SiO2(101) (α-cristobalite, 4.9 single silanols/nm²), reaction O-GaEt2* + H2 → O-GaHEt* + C2H6 (co-reactant's ligand exchange; following O-H* + GaEt3 → O-GaEt2* + C2H6; the grafted Ga is bonded to one O and one OH of the surface), 1.63 nm² cell
functional: transition-state theory on HSE06-D3(BJ)//r2SCAN+rVV10
remark: r2SCAN+rVV10 missed its lab check on barriers
log10 of the gas-surface reaction rate per available site (s⁻¹) at a reactant partial pressure of 1 Torr and 100 °C: -19.0
log10 of the gas-surface reaction rate per available site (s⁻¹) at a reactant partial pressure of 1 Torr and 200 °C: -14.0
log10 of the gas-surface reaction rate per available site (s⁻¹) at a reactant partial pressure of 1 Torr and 300 °C: -10.8
log10 of the gas-surface reaction rate per available site (s⁻¹) at a reactant partial pressure of 1 Torr and 400 °C: -8.5